crystal, symmetry, theory, result
Ba9Ca17SnO27, "P3m1, #156", r²SCAN0, formation energy -2.88 eV/atom
B-Ta2O5, -, "a search for hops corrected in HSE06 (with a learned potential, which alone relaxed some or all structures)", "E_m (Cu_i, lowest-barrier path, HSE06) 1.405 eV"